Computed values

Q: What does DFT (PBEsol) give for MnRu2As (P4/mmm, #123) (spins up-up-down) (remark: doubtful)?
A: The ΔE vs. the calculation with initially parallel spins is 47.03 meV per Mn atom.

Q: What does hybrid DFT (HSE06) give for Mn2GeCl6 (C2/m, #12) (spins up-up-down-down) (remark: doubtful: the k-mesh, or the interpolation on it, may be too coarse)?
A: The ΔE vs. the calculation with initially parallel spins is -6.986 meV per Mn atom.

Q: What does HISS give for LaMnGe (Pmmn) (spins 90° spiral) (remark: doubtful: it includes the strain energy of another functional's geometry)?
A: The ΔE vs. the calculation with initially parallel spins is -270.1 meV per Mn atom.

Q: What does DFT (PBEsol) give for LiMnAu2 (Fm-3m, #225) (spins tetrahedral) (remark: doubtful)?
A: The ΔE vs. the calculation with initially parallel spins is 25.49 meV per Mn atom.

Q: What does r2SCAN+rVV10 give for MnSnSe4 (P2/m) (spins 90° spiral) (remark: doubtful)?
A: The ΔE vs. the calculation with initially parallel spins is 29.61 meV per Mn atom.

Q: What does WC give for CdMnOS (Pmmn) (spins up-down-up-down) (remark: doubtful)?
A: The ΔE vs. the calculation with initially parallel spins is -67.36 meV per Mn atom.

Q: What does DFT (r2SCAN) give for BaMnOsO6 (P312, #149) (spins up-up-down) (remark: doubtful)?
A: The ΔE vs. the calculation with initially parallel spins is -96.03 meV per Mn atom.

Task: estimate the HISS result for MnSe (P6_3/mmc, #194) (spins up-up-down-down) (remark: doubtful: the result may owe much to the strain of another method's geometry).
Answer: ΔE vs. the calculation with initially parallel spins -138.8 meV per Mn atom